Calculations on Si-site Ti at the symmetric tilt grain boundary with (114) boundary plane and [11̄0] tilt axis in C11b MoSi₂ (Si substitutional site, 0.2 Å off the boundary plane, 1 solute/0.81 nm²) with DFT (r2SCAN) (remark: not checked against measurements) yield a segregation energy relative to a substitutional site in bulk MoSi₂ (negative = favorable segregation) of -1.09 eV.